Computed values

Q: What does PBEsol give for LaSi3 [Pmmn]?
A: The energy of formation is -0.4 eV per atom.

Task: estimate the HSE06 result for YLaPdCu [F-43m].
Answer: energy of formation -0.6 eV per atom